Task: estimate the HSE06@PBE result for NaAuCl4 (space group P21/c).
Answer: calculated energy band gap 2.74 eV

Task: estimate the HSE06 result for FeAlO4 (space group I41md) (remark: doubtful).
Answer: calculated energy band gap 0.63 eV

Q: What does AM05 give for UNiSn₂ (space group P4/nmm, #129) (remark: not the ground state)?
A: The calculated energy band gap is 0.00 eV.

Task: estimate the PBEsol result for Y₂ScCu₉ (space group R-3m, #166).
Answer: calculated energy band gap 0.00 eV

Task: estimate the HSE06+D3(BJ) result for C₁₄H₁₀N₄S₄ (space group P-1, #2) (at p = 1 GPa).
Answer: calculated energy band gap 0.00 eV

Q: What does HSE06 give for SnPb₅S₆ (space group P2/m, #10)?
A: The calculated energy band gap is 0.51 eV.

Q: What does HSE12s give for VPtGa (space group Cmcm, #63) ([010] axis strained by -4.5%, remaining dimensions unchanged)?
A: The calculated energy band gap is 0.00 eV.

Q: What does HSE06+D3 give for C₁₀H₁₀O₄S₂ (space group P-1, #2)?
A: The calculated energy band gap is 3.93 eV.

Q: What does LDA give for CsCl-type CsBr (space group Pm-3m, #221)?
A: The calculated energy band gap is 4.53 eV.
In the lab, it shows a band gap of 7.3 eV (CsCl type, mostly low-temperature values).

Q: What does LDA give for Fe2NiB (space group Pnma) (+4.5% shear strain between [001] and [100])?
A: The calculated energy band gap is 0.00 eV.

Q: What does OFR2 give for IrCoNi₄Al₆ (space group I4mm, #107)?
A: The calculated energy band gap is 0.00 eV.

Q: What does HSE06 give for Ag₄Cl₂IBr (space group Ama2, #40)?
A: The calculated energy band gap is 2.29 eV.

Task: estimate the PBEsol0 result for In₇GaTe₃Se₅ (space group P3m1, #156) (at p = 3 GPa).
Answer: calculated energy band gap 1.20 eV

Task: estimate the DD-PBE0 result for NaAu₃HfTe₄ (space group P-43m, #215).
Answer: calculated energy band gap 1.11 eV

Q: What does r2SCAN give for KNbO3 (space group Pm-3m)?
A: The calculated energy band gap is 1.93 eV.

Q: What does HSE06 give for LaZnAl2Ga (space group I4mm)?
A: The calculated energy band gap is 0.00 eV.

Q: What does PBEsol give for Fe₃Ni₂ (space group P4/mmm, #123) ([100] axis strained by +1.6%, remaining dimensions unchanged)?
A: The calculated energy band gap is 0.00 eV.

Q: What does HSE06 give for NpI₃ (space group P6₃/m, #176)?
A: The calculated energy band gap is 2.91 eV.

Q: What does HSE06 give for LaFeO₃ (space group P4/mbm, #127) (remark: doubtful)?
A: The calculated energy band gap is 1.40 eV.

Q: What does HSE06 give for BaCuPS₄ (space group I-4, #82)?
A: The calculated energy band gap is 3.45 eV.

Q: What does DD-r2SCANH give for Al₃B₃N₃SbP₂ (space group P31m, #157) (-0.75% (0001) biaxial strain)?
A: The calculated energy band gap is 1.49 eV.

Task: estimate the N12-SX result for BaMgAg2As2O8 (space group P-3).
Answer: calculated energy band gap 3.49 eV

Task: estimate the HSE06+D3(BJ) result for C₄F₆ (space group R-3m, #166).
Answer: calculated energy band gap 7.81 eV

Q: What does TPSS give for NiPtO₃ (space group R-3, #148)?
A: The calculated energy band gap is 1.35 eV.

Task: estimate the HSE06+D3(BJ) result for TaTi₂Se₆ (space group C2/m, #12) (-1.2% (001) biaxial strain).
Answer: calculated energy band gap 0.00 eV

Q: What does LDA give for LaSc₃Co₄Ge₂Si₂ (space group I4mm, #107) (-3% (001) biaxial strain) (remark: doubtful: the gap is so narrow that the bands may be crossed or inverted)?
A: The calculated energy band gap is 0.03 eV.

Q: What does r2SCAN give for BaTl2Se2O8 (space group R-3m)?
A: The calculated energy band gap is 4.15 eV.

Q: What does HSE12s give for Al₅Zn (space group Pmma, #51)?
A: The calculated energy band gap is 0.00 eV.

Task: estimate the HSE06 result for La₄CoBiSb (space group Amm2, #38) (+3% axial strain in the [100] direction).
Answer: calculated energy band gap 0.00 eV

Q: What does evGW0@r2SCAN give for BaSe (space group P6₃/mmc, #194)?
A: The calculated energy band gap is 3.05 eV.
In the lab, BaSe (NaCl type, Fm-3m) shows a band gap of 3.42 eV (single crystal, 2 K, indirect, X conduction band to Γ valence band).

Task: estimate the HSE03 result for Mg₂ZnS₂Te (space group P3m1, #156) (at the lattice parameters of Mg₂SnS₂Te).
Answer: calculated energy band gap 0.28 eV

Task: estimate the HSE06 result for Ag₂VPO₆ (space group C2/m, #12) (+1% (100) biaxial strain).
Answer: calculated energy band gap 3.39 eV